First-principles data

formula, space group, case, functional, density of states within about 0.2 eV of the Fermi energy [states/eV per atom]
PdAu3In2, C2/m, "(100) surface, 12.0 Å film", HSE06, 0.245